DFT results

Formula & Symmetry & Case & Functional & Remark & Result \\
\hline
Sr$_{2}$SnWO$_{6}$ & P$\bar{1}$ & - & r2SCAN+rVV10 & - & magnetic moment 0.00 μB/atom \\
VCu & Cmmm & - & DFT-r2SCAN & - & formation energy 0.02 eV atom⁻¹ \\
Fe$_{4}$Mo$_{3}$O$_{14}$ & P4$_{2}$/mcm & - & r2SCAN+U & - & cell volume per atom 11.1 Å^3/atom \\
Mg$_{3}$GaN$_{3}$ & C2/m & - & AFQMC on cohesion (against r2SCAN) & - & AFQMC correction to E$_{coh}$ -0.01 eV atom⁻¹ \\
Gd2Co7-type La$_{2}$Co$_{7}$ & - & (0001) slab & DFT-r2SCAN & - & work function 2.47 eV \\
FeO$_{3}$ & I222 & - & r2SCAN+U & - & largest altermagnetic splitting between spin-up and spin-down bands 0.30 eV; average altermagnetic (AM) splitting of opposite-spin bands 0.062 eV; altermagnetic (AM) stabilisation energy ΔE = min(E$_{non}$-AM) − min(E$_{AM}$) 42.6 meV per magnetic atom \\
CrHf3N5 & P-1 & - & DFT-r2SCAN & - & largest site-resolved magnetic moment 2.36 μB; magnetization 0.00 T; ferromagnetic stabilization energy relative to the lowest competing magnetic order -7 meV per magnetic atom \\
Sr$_{3}$AlWN$_{5}$ & P$\bar{1}$ & - & DFT-r2SCAN & - & magnetic moment 0.00 μB/atom \\
SrZnS2 & Pca21 & - & DFT-r2SCAN & - & mass density 3.76 g cm⁻³; energy relative to the most stable decomposition products 39 meV per atom; cohesion energy 3.98 eV atom⁻¹ \\
TiCrB$_{4}$ & Immm & - & DFT-r2SCAN & - & formation energy -0.71 eV atom⁻¹ \\
Mg$_{3}$MnO$_{4}$ & R$\bar{3}$m & - & DFT-r2SCAN & - & energy lowering from the most stable collinear to a spiral spin structure 2.2 meV per magnetic atom; spin rotation per unit length along the spiral propagation direction 400 ° per nm; spin-spiral period length 2π/q 9 Å; angle away from parallel or antiparallel alignment for the spiral's nearest rotating spins 60 degrees \\
Co$_{3}$Ga & P6$_{3}$/mmc & - & DFT-r2SCAN & - & formation energy -0.01 eV atom⁻¹ \\
CaZrSe3 & Pnma & - & DFT-r2SCAN & - & cell volume per atom 25.3 Å^3/atom \\
Cs$_{2}$AuBi & Cmme & - & DFT-r2SCAN & - & cell volume per atom 46.0 Å^3/atom \\
Ni$_{3}$Rh$_{5}$ & P$\bar{6}$m2 & - & DFT-r2SCAN & - & mass density 11.13 g cm⁻³; energy relative to the most stable decomposition products 64 meV per atom; cohesion energy 5.08 eV atom⁻¹; D(E$_{F}$) 1.31 per eV per atom \\
BiMoSbSe$_{5}$ & R3m & - & r2SCAN+rVV10 & - & formation energy -0.28 eV atom⁻¹ \\
Zr$_{2}$IrPd$_{5}$ & P4/mmm & (001) slab & DFT-r2SCAN & - & surface formation energy 2.12 J m⁻² \\
NiHf$_{2}$O$_{5}$ & P$\bar{1}$ & - & r2SCAN+U & - & magnetic moment 0.00 μB/atom \\
Ta$_{2}$AsTe$_{2}$ & R$\bar{3}$m & - & DFT-PBEsol & - & formation energy -0.29 eV atom⁻¹ \\
β-FeMoO4 & C2/m & - & r2SCAN+U & - & largest site-resolved magnetic moment 3.46 μB; magnetization 0.00 T; ferromagnetic stabilization energy relative to the lowest competing magnetic order -1 meV per magnetic atom \\
VMnB2 & Amm2 & - & DFT-r2SCAN & - & bulk modulus K 231 GPa \\
Rb$_{6}$Ba$_{4}$Ni$_{5}$Ir$_{5}$O$_{30}$ & R$\bar{3}$m & - & DFT-r2SCAN & - & mass density 6.70 g cm⁻³; energy relative to the most stable decomposition products 42 meV per atom; cohesion energy 4.59 eV atom⁻¹; D(E$_{F}$) 0.28 per eV per atom \\
ordered GaSe$_{0.5}$S$_{0.5}$ & R3m & - & r2SCAN+rVV10 & - & cell volume per atom 23.0 Å^3/atom \\
Y2Ge & Pmma & - & DFT-r2SCAN & the magnetic order is undecided & magnetic moment 0.02 μB/atom \\